Simulation summary

TASK predicts that Na$_{2}$LiSbTe$_{4}$ [I$\bar{4}$] has a hole effective mass (harmonic mean over directions) of 0.713 m0.

GGA-PBEsol predicts that Pt$_{2}$NiSi$_{3}$ [R3m] ((11$\bar{2}$0)-plane biaxial strain: -2%) has an average volume per atom of 15.0 Å3/atom.